First-principles data

compound; space group; functional; lattice thermal conductivity in its best direction at 300 K by the Boltzmann equation in r2SCAN [W/(m K)]
tin disulfide (SnS2); P2_1/c, No. 14; r2SCAN+rVV10; 1.12
ν-DyBO3; P-1; r2SCAN meta-GGA; 4.18
kesterite Cu2BeSnSe4; -; r2SCAN meta-GGA; 6.37
lithium aluminum selenide (LiAlSe2); Pna2_1, No. 33; r2SCAN meta-GGA; 9.78